At the DFT-PBEsol level, a nanosheet of SnPbSeTe (remark: doubtful) shows a valence band maximum below the vacuum level of 4.37 eV.
At the optB88-vdW level, MoSn4S10 (P-3m1) (at 6 GPa) (remark: doubtful: the average over energy may be far from the value at the Fermi level itself, and can even change the other way) shows an average DOS within approximately ±0.4 eV of the Fermi level of 0.195 states/eV per atom.